First-principles data

| crystal | symmetry | system | method | remark | activation energy for oxygen migration by the vacancy mechanism along the most favourable path [eV] |
|---|---|---|---|---|---|
| Sr₃Fe₂O₅ | Immm | - | r2SCAN (on a learned potential's structures, which DFT didn't relax again where its forces were small, with any size correction from that potential's own relaxations) | - | 0.59 |
| delafossite CuFeO₂ | - | ion: O, by: vacancy, directions: 1 | r2SCAN+U (on a learned potential's structures, which DFT didn't relax again where its forces were small, with any size correction from that potential's own relaxations) | here with no correction for the supercell's size | 0.70 |
| orthorhombic CaSnO₃ | - | - | r2SCAN (on a learned potential's structures, which DFT didn't relax again where its forces were small, with any size correction from that potential's own relaxations) | - | 0.77 |
| HfVO₄ | C2/m | - | r2SCAN (on a learned potential's structures, which DFT didn't relax again where its forces were small, with any size correction from that potential's own relaxations) | here with no correction for the supercell's size | 0.95 |
| Sr5Fe5O14 | C2/m | ion: O, by: vacancy, directions: 1 | r2SCAN (on a learned potential's structures, which DFT didn't relax again where its forces were small, with any size correction from that potential's own relaxations) | here with no correction for the supercell's size | 0.90 |
| Sn₃O₄ | P4₂/mbc | ion: O, by: vacancy, directions: 1 | r2SCAN (on a learned potential's structures, which DFT didn't relax again where its forces were small, with any size correction from that potential's own relaxations) | - | 0.90 |
| Ba4TiIrO8 | Cmmm | - | r2SCAN (on a learned potential's structures, which DFT didn't relax again where its forces were small, with any size correction from that potential's own relaxations) | here with no correction for the supercell's size | 1.36 |
| Sr₃Zr₂O₇ | Ccce | - | r2SCAN (on a learned potential's structures, which DFT didn't relax again where its forces were small, with any size correction from that potential's own relaxations) | - | 0.64 |